DFT results

Q: What does r²SCAN give for BaPt2Zn5 (Immm)?
A: The reflectivity at 450 nm is 55 %, the reflectivity at 550 nm is 69 %, the reflectivity at 633 nm is 70 % and the reflectivity at 650 nm is 69 %.